Simulation summary

Formula	Symmetry	System	Functional	Remark	Substitution energy E_sub [eV]
SrHfP2O8	C2/m, no. 12	As at the P position (As_P), 1 out of 6	MS1	doubtful: it includes the strain energy of another functional's geometry	4.2
NbPt2	Immm, no. 71	Sb at the Pt position (Sb_Pt), 1 out of 18	PET-OMat-S (machine-learned potential)	-	1.3
La2AgAl7	P-4m2, no. 115	Sn at the Al position (Sn_Al) (site 2 of 5), 1 out of 28	r²SCAN+D3(BJ)-ATM+SOC	doubtful: it includes the strain energy of another functional's geometry	0.5
ZrSn3S5Te3	P3m1, no. 156	Br at the S position (Br_S) (site 1 of 5), 1 out of 15	rVV10	-	-0.4
Sc4RuAg	P4/mmm	Os substituting for Ru, 1 in 4	HSE06 hybrid DFT	-	0.4
TiO	P-62m, no. 189	Pb at the Ti position (Pb_Ti) (3-fold site), 1 out of 18	PET-MAD-S 1.6 (machine-learned potential)	-	4.9
MgSc2SnO6	R3	Zn substituting for Mg, 1 in 4	HSE06 hybrid DFT	-	2.8
3R-MoS2	-	Rh at the Mo position (Rh_Mo), 1 out of 16	DFT (PBEsol)	doubtful: it includes the strain energy of another functional's geometry	4.4
Co2WSi2	I4/mmm	Nb substituting for W, 1 in 5	PET-OMat-S (machine-learned potential)	-	-1.9
TiRhAs	Pnma, no. 62	Hf at the Ti position (Hf_Ti), 1 out of 8	HSE06 hybrid DFT	doubtful: it includes the strain energy of another functional's geometry	-0.3
MgSnSi2O7	C2, no. 5	Ga at the Si position (Ga_Si), 1 out of 6	vdW-DF2	doubtful: it includes the strain energy of another functional's geometry	5.0
Ga2Al4N5As	Cm	S substituting for N (site 2 of 5), 1 in 10	HSE06 hybrid DFT	doubtful: it includes the strain energy of another functional's geometry	1.1